We ran PET-OMAD-S (machine-learned potential) on ZrSi2C3 in I-4m2 (remark: doubtful: the cell is unstable against strain in DFT) and found that its C44 is 13.38 GPa and its Poisson's ratio (Hill) is 0.385.
When GaIn6As7 in R3m is calculated with DFT (LDA), the computed band-gap energy is 0.00 eV.
When Pb3HgSe3Te in R3m is calculated with optPBE-vdW (remark: without LO-TO splitting), the top zone-centre optical mode is 153 1/cm.
When Nb4S3Se5 in P3m1 (-1.2% uniaxial strain along [1-100]) is calculated with rVV10, the computed band-gap energy is 0.00 eV.
When BiGaO3 in Pcca (-2.4% uniaxial strain along [001]) is calculated with DFT-PBEsol (remark: without LO-TO splitting), the top zone-centre optical mode is 707 1/cm.
When ZrMoSe3Te in P3m1 (at 1 GPa) is calculated with BEEF-vdW, the mean atomic volume is 24.3 Å³/atom.
When VN2S6 in R3 (biaxially strained by +2.25% in the (0001) plane) is calculated with r²SCAN+D3(BJ), the density of electronic states g(E) within roughly 0.2 eV on either side of the Fermi level is 0.370 states/eV per atom, the elastic strain energy is 8.247 meV atom⁻¹ and the mean in-plane normal stress in the tension-positive convention is 3.351 GPa.
We ran DD-r²SCANH+SOC on MgCd2AsClI2 in Pm (on the lattice of MgZn2AsClI2) and found that its computed E_g^dir is 2.311 eV.